CsCl-type rubidium fluoride / r²SCAN / electronic contribution to the dielectric constant from r2SCAN: 2.25; vs experimental value: RbF (Fm-3m): electronic permittivity 1.9 (table mostly at 300 K)